VTaGe₄ in C2/m, at a pressure of 10 GPa; PET-MAD-S 1.6 (machine-learned potential); mean atomic volume 14.3 A^3/atom
beta-Sn in I4₁/amd, +1.6% isotropic strain within the (100) plane; DFT (PBEsol); frequency of the lowest Γ-point optical mode (negative values denote imaginary frequencies) 41.33 cm⁻¹
Pb₂AlNbO₆ in Fm3̄m; DFT (r2SCAN) (remark: doubtful); electron effective mass 0.67 m_0
Ca₂ScWS₃O₃ in P1; r²SCAN+D3(BJ)-ATM; mean atomic volume 17.0 A^3/atom
ordered In₀.₂₅Ga₀.₅Al₀.₂₅P₀.₅As₀.₅ in Cm; hybrid DFT (HSE06); mean atomic volume 22.9 A^3/atom
Mg₅ZnS₂Te₄ in P3m1, +2.4% isotropic strain within the (0001) plane; HSEsol (remark: without LO-TO splitting); highest-frequency Γ mode without LO–TO splitting 374 cm⁻¹
ordered ZnPbAs₀.₅PSb₀.₅ in C2; DFT (r2SCAN); mean Zn-site bond distance (CN = 4) 2.470 Å
RbBa₂SbO in P4/mmm; MACE-MPA-0 (machine-learned potential); formation energy per atom -1.43 eV atom⁻¹
ordered In₀.₆Ga₀.₄P₀.₈Sb₀.₂ in Cm; PBEsol+D3(BJ) (remark: doubtful: it includes the strain energy of another functional's geometry); excess enthalpy over a mechanical mixture of Cm In₅P₄Sb and Cm Ga₅P₄Sb 3.098 meV per atom
BeCu₂SiS₄ in I4̄2m; DFT (PBEsol); formation energy per atom -0.63 eV atom⁻¹
ordered MgHf₀.₅Ti₀.₅N₂ in P2/m; hybrid DFT (HSE06); minimum first-shell distance around Mg 2.206 Å; longest Mg–neighbour distance in the first coordination sphere 2.264 Å
BeCd₃SeTe₃ in Amm2; mBEEF; electron effective mass 0.13 m_0